DFT results

CH3CNCH adsorbed on the Ir (111) facet
functional: rev-vdW-DF2
shortest C–Ir bond length between adsorbate and surface: 2.02 Å
intra-adsorbate C–H bond length: 1.10 Å
longest C–N bond in the adsorbed species: 1.38 Å
C–C bond distance in the adsorbate: 1.49 Å

adsorbate cyclo[C(CCH2)CHCHCHCH] on an IrAl(110) slab with Al and Ir both in the terminating layer
functional: rev-vdW-DF2
shortest C–Ir bond length between adsorbate and surface: 2.15 Å
shortest C–Al bond length between adsorbate and surface: 2.15 Å
longest C-C bond length in the adsorbate: 1.50 Å